## Ta3AsSe3 [P63/m]
r2SCAN results
nearest neighbours (Ta–Se): 2.60 Å
nearest neighbours (Ta–As): 2.64 Å

## Y₃Ag₃HfSe₈ [R-3m]
r2SCAN+rVV10 results
nearest neighbours (Hf–Se): 2.71 Å
nearest neighbours (Y–Se): 2.85 Å
nearest neighbours (Ag–Se): 2.86 Å